First-principles data

[TASK on r2SCAN+rVV10 geometries] a shorted capacitor of wurtzite Al0.67Sc0.33N (0001) between Ta(110) electrodes, 8 cation planes thick, ordered alloy with zigzag chains of the rarer cation, bcc Ta strained to fit the film, single domain (remark: not checked against measurements; the electrode is strained by up to 5.2%; an interface reacted): through-thickness electric field in the film (positive along P, negative against it) = 0.9 MV/cm
[TASK on r2SCAN+rVV10 geometries] tetragonal P4mm BaTiO3(001) ferroelectric capacitor with Pt(001) electrodes under short-circuit boundary conditions, single-domain BaO-terminated slab at -1% biaxial misfit strain, 17 cation layers thick, fcc Pt constrained to the slab's in-plane lattice, abrupt contacts (remark: not checked against measurements): through-thickness electric field in the film (positive along P, negative against it) = 1.5 MV/cm
[TASK on r2SCAN+rVV10 geometries] tetragonal P4mm PbTiO3(001) ferroelectric capacitor with Pt(001) electrodes under short-circuit boundary conditions, 17 cation planes thick, ending in TiO2, fcc Pt strained to fit the film, abrupt single-domain model, with Hf in place of all the outermost cations at its top interface, polarized away from the top interface (remark: not checked against measurements): through-thickness electric field in the film (positive along P, negative against it) = -0.3 MV/cm
[TASK on r2SCAN+rVV10 geometries] a shorted capacitor of wurtzite AlN (0001) between RuAl(110) electrodes, 8 cation planes thick, CsCl-type RuAl strained to fit the film, abrupt single-domain model (remark: not checked against measurements; the electrode is strained by up to 6.2%; an electrode reconstructed): through-thickness electric field in the film (positive along P, negative against it) = 2.4 MV/cm
[r2SCAN+rVV10] short-circuited RhAl(110)/ZrO2(001)/RhAl(110) capacitor with a ferroelectric Pca2_1 film, 8 cation layers, mismatch taken up by straining the CsCl-type RhAl, abrupt interfaces, no domain walls, P = 0 taken at cubic fluorite (remark: not checked against measurements): through-thickness electric field in the film (positive along P, negative against it) = 1.4 MV/cm
[PBEsol on r2SCAN+rVV10 geometries] tetragonal P4mm PbTiO3(001) ferroelectric capacitor with Al(001) electrodes under short-circuit boundary conditions, 17 cation planes thick, ending in TiO2, fcc Al strained to fit the film, abrupt single-domain model (remark: not checked against measurements; sensitive to the k-mesh; carriers spilled into the film in r2SCAN+rVV10, so barriers and fields reflect a pinned band edge, not the interface): through-thickness electric field in the film (positive along P, negative against it) = -0.5 MV/cm
[LDA on r2SCAN+rVV10 geometries] polar o-phase (Pca21) HfO2 (001) layer between two grounded Si-terminated NiSi2 (001) contacts, idealized single-domain stack with sharp interfaces, film of 8 cation planes, its in-plane lattice imposed on NiSi2 (CaF2 prototype), polarization taken as the change from cubic fluorite (remark: not checked against measurements; the electrode is strained by up to 6.7%; an electrode reconstructed): through-thickness electric field in the film (positive along P, negative against it) = -0.8 MV/cm
[RPBE on r2SCAN+rVV10 geometries] hexagonal wurtzite Al0.67Sc0.33N(0001) slab between the Ta-terminated (111) surfaces of two TaN electrodes shorted together, ferroelectric: 8 cation layers, single domain, ordering: zigzag minority-cation chains, electrodes: rock-salt TaN strained to the ferroelectric, interfaces: abrupt (remark: not checked against measurements; the electrode is strained by up to 5.4%; a band edge is near the Fermi level in r2SCAN+rVV10, so carriers may spill into the film): through-thickness electric field in the film (positive along P, negative against it) = -3.9 MV/cm